DFT results

MACE-MPA-0 (machine-learned potential) run on orthorhombic ZrTi2MoZn2 (space group #65), uniaxial strain ∥ [001]: +3%, transverse dimensions constant finished: ΔE vs. the undeformed cell = 9.472 meV/atom, applied uniaxial stress (σ > 0 for tension) = 6.009 GPa
PET-OMat-S (machine-learned potential) run on PtPd2NiGe4 (space group Pm), +1.5% uniaxial strain along [001] finished: ΔE vs. the undeformed cell = 1.092 meV/atom, applied uniaxial stress (σ > 0 for tension) = 1.409 GPa
PBEsol run on tetragonal BaPbAl4S8 (space group #89), ε_biax = -1.5% in the (100) plane finished: ΔE vs. the undeformed cell = 3.384 meV/atom, mean in-plane stress σ∥ (positive = tensile) = -1.488 GPa
PBEsol run on tetragonal MnPd5Si (space group #123), ε_biax = +3.6% in the (001) plane finished: ΔE vs. the undeformed cell = 25.28 meV/atom, mean in-plane stress σ∥ (positive = tensile) = 6.937 GPa
LDA run on orthorhombic In2GaAlSb4 (space group #38), ε_biax = +1% in the (001) plane finished: ΔE vs. the undeformed cell = 1.325 meV/atom, mean in-plane stress σ∥ (positive = tensile) = 0.704 GPa
rVV10 run on rhombohedral SnGeSeTe (space group #160), under uniaxial strain of +1% in the [0001] direction finished: ΔE vs. the undeformed cell = 0.249 meV/atom, applied uniaxial stress (σ > 0 for tension) = 0.273 GPa
PET-OMat-S+D3(BJ) (machine-learned potential) run on monoclinic ordered Hf0.25Ti0.75O2 (space group #8), ε_biax = -1% in the (100) plane finished: ΔE vs. the undeformed cell = 2.050 meV/atom, mean in-plane stress σ∥ (positive = tensile) = -2.717 GPa
PET-OMAD-S (machine-learned potential) run on cubic Nb3Ru (space group #223), under uniaxial strain of -1% in the [111] direction finished: ΔE vs. the undeformed cell = 0.806 meV/atom, applied uniaxial stress (σ > 0 for tension) = -1.568 GPa
PBEsol run on tetragonal FeCo5Ga4 (space group #123), under biaxial strain of +1.6% in the (100) plane, other dimensions fixed (remark: doubtful) finished: ΔE vs. the undeformed cell = 7.028 meV/atom
SevenNet-0 (machine-learned potential) run on ZrNbCN (space group Pmma), +0.5% biaxial strain in the (001) plane finished: ΔE vs. the undeformed cell = 0.802 meV/atom, mean in-plane stress σ∥ (positive = tensile) = 2.164 GPa
r2SCAN run on rhombohedral Cd2AuZn3 (space group #166), ε_biax = +2% in the (0001) plane (remark: doubtful) finished: ΔE vs. the undeformed cell = 4.627 meV/atom
rev-vdW-DF2 run on SnSb2Te4 (space group R-3m), +0.75% uniaxial strain along [1-100] finished: ΔE vs. the undeformed cell = 0.282 meV/atom, applied uniaxial stress (σ > 0 for tension) = 0.382 GPa